Q: What does HSE06+D3 give for TbZnPO (R-3m) (remark: 4f levels left out)?
A: The calculated minimum direct band gap is 2.14 eV and the calculated band gap with SOC is 2.02 eV.

Q: What does r2SCAN+U+rVV10 give for NiPt3O6 (Cmmm)?
A: The volume per atom is 11 Å^3/atom.

Task: estimate the r2SCAN result for HfCoSn (P-62m).
Answer: ρ_calc 11.44 g/cc, E_hull (compound itself excluded from the hull) 13 meV per atom, cohesion energy 5.16 eV per atom and density of states at the Fermi energy 0.21 per eV per atom

Q: What does HSE06 give for monoclinic GaAlSe₃ (Cc)?
A: The calculated band gap Eg is 2.5 eV.

Task: estimate the r2SCAN result for an interstitial H atom (Hᵢ) in L12 Ni₃Ge (Pm3̄m).
Answer: H binding energy (one added atom) 0.23 eV, partial atomic volume of a single added H atom 2.1 Å^3 and total magnetic moment of the cell with one extra H atom relative to the pristine cell -1.08 μ_B

Task: estimate the r2SCAN result for Mg2Rh3Si (Cmmm).
Answer: ρ_calc 7.75 g/cc, E_hull (compound itself excluded from the hull) -32 meV per atom, cohesion energy 4.83 eV per atom and density of states at the Fermi energy 0.21 per eV per atom

Q: What does r2SCAN give for orthorhombic Zr₄Sn₂CN (Pmma)?
A: The calculated band gap Eg is 0.0 eV.

In experiments on MgSeO3 (phase not stated), the formation enthalpy is -900.34 kJ/mol (298.15 K, solution calorimetry).
Task: estimate the HSE06 result for monoclinic magnesium selenite (MgSeO₃) (C2/c).
Answer: E_f -1.7 eV per atom

Task: estimate the r2SCAN+rVV10 result for a (001)-oriented surface of tetragonal Zr₂GeAsTe₂ (P4̄m2).
Answer: γ_surf 0.2 J/m²

Q: What does r2SCAN give for orthorhombic K₂MnP₂ (Ibam)?
A: The volume per atom is 28 Å^3/atom.

Task: estimate the r2SCAN result for orthorhombic Y₃Co₂Ga₉ (Immm).
Answer: ρ_calc 7.00 g/cc, E_hull (compound itself excluded from the hull) 30 meV per atom, cohesion energy 3.93 eV per atom and density of states at the Fermi energy 0.19 per eV per atom

Task: estimate the evGW0 from r2SCAN result for trigonal Bi₄As₂S₃ (P3̄m1).
Answer: evGW0 direct band gap 1.07 eV

Q: What does derived from HSE06, and from the study of a defect (r2SCAN, against HSE06's band edges, with one trapped carrier's self-interaction removed) give for a Ca substitutional on Pr (Ca_Pr) in cubic Pr₃HoO₆ (Ia3̄) (remark: 4f levels left out)?
A: The impurity acceptor level depth, measured from the closest band edge is 1.02 eV.

Q: What does r2SCAN give for a (041)-oriented surface of orthorhombic Gd₂Ni₂In (Cmmm)?
A: The E_vac − EF is 3.4 eV.

Q: What does r2SCAN give for tetragonal Ba₂₄NiSn₇O₄₀ (I4̄)?
A: The ρ_calc is 5.90 g/cc, the E_hull (compound itself excluded from the hull) is 91 meV per atom, the cohesion energy is 5.15 eV per atom and the density of states at the Fermi energy is 0.19 per eV per atom.

Q: What does r2SCAN give for orthorhombic La₃Ni₃Zn (Cmcm)?
A: The K0 is 70 GPa.

Task: estimate the r2SCAN+rVV10 result for rhombohedral Au₃Sn₄ (R3̄m).
Answer: E_f -0.1 eV per atom

Q: What does r2SCAN+rVV10 give for CaSn4Te5 (I4/mmm)?
A: The K0 is 45 GPa.

Task: estimate the r2SCAN result for a (210)-oriented surface of triclinic Y₁₇Bi₆GaO₃₆ (P1).
Answer: γ_surf 1.0 J/m²

Task: estimate the r2SCAN+rVV10 result for monoclinic ScInS₃ (C2/m).
Answer: total magnetic moment per atom 0.0 μB per atom

Q: What does r2SCAN+U give for Zn8Fe4(NO4)(PO4)7 (P1)?
A: The E_f is -2.0 eV per atom.

Q: What does r2SCAN+rVV10 give for a (101̄2)-oriented surface of hexagonal YIr₂Si (P6₃/mmc)?
A: The γ_surf is 2.2 J/m².

Task: estimate the PBEsol result for a (111)-oriented surface of L12 YPd₃ (Pm3̄m).
Answer: γ_surf 1.6 J/m²

Task: estimate the r2SCAN+rVV10 result for a neutral Cu vacancy in chalcopyrite CuGaS2 (I-42d).
Answer: net magnetic moment of the vacancy supercell relative to the pristine supercell 0.00 μ_B